Computed values

formula  case  functional  remark  mean bond distance between the antimony atom and its first neighbours [Å]  Sb off-centering distance [Å]  total spin moment per impurity [Bohr magnetons]  average distance from the original host atom to its nearest neighbors before substitution [Å]
2H-WSe2 (P63/mmc) with Sb on 6.25% of the Se sites (2.0×10²¹ cm⁻³)  bulk layered crystal, periodic array of neutral dopants, at the undoped r2SCAN+rVV10 lattice, site symmetry 3m  r2SCAN+rVV10  not checked against measurements  2.754  0.28  0.45  2.533